Computed values

GGA-PBEsol run on Nb₄Zn₃Ga₆Si₃ [Pmm2] finished: density of states within about 0.4 eV of the Fermi level = 0.280 states/eV per atom
r2SCAN+D3(BJ) run on NbMoS3Se [P3m1] finished: density of states within about 0.4 eV of the Fermi level = 0.348 states/eV per atom